monoclinic HfO2, C_{O}-H_{i} pair, on the O site with 3 Hf neighbours at a mean 2.08 Å, net spin 0 μB at charge +3 and 1 μB at charge +2, in a metastable form at charge +3
functional: r²SCAN
remark: it has rearranged away from the named sites; one charge is never the lowest (negative U); one vibration describes it poorly; such values missed their lab check
Huang–Rhys factor in charge state +3, starting from the geometry of charge state +2: 29
energy of the effective phonon mode at charge +3, 1D configuration coordinate for the +3/+2 transition: 58 meV
energy of the effective phonon mode at charge +2, 1D configuration coordinate for the +3/+2 transition: 38 meV